Computed values

Task: estimate the rev-vdW-DF2 result for the band of the O-H stretch of hydrogen-bonded OH bonded to Si (the higher in wavenumber of 2 such; one mode per cell) at the reacting site after the step O-H* + SiMe2(NMe2)2 → O-SiMe(NMe2)2* + CH4 on α-cristobalite SiO2(101) with 4.9 single silanols per nm² (1.6 nm² cell) (remark: not checked against measurements; the product may have lower forms).
Answer: absolute IR intensity A per cell (E-field perpendicular to the surface) 0.6 km/mol

Q: What does rev-vdW-DF2 give for the band of the Si-H stretch of SiH bonded to Cl and two Si (one mode per cell) at the reacting site before the step Cl* + H* → HCl(g) (with both atoms from the first of two neighbouring top atoms that aren't dimerised (SiH-Cl and GeH-H); each site atom also has an outer H) on otherwise H-passivated Si(001)-(2×1) surface (supercell cross-section 2.4 nm²) (remark: not checked against measurements)?
A: The absolute IR intensity A per cell (E-field perpendicular to the surface) is 0.0 km/mol.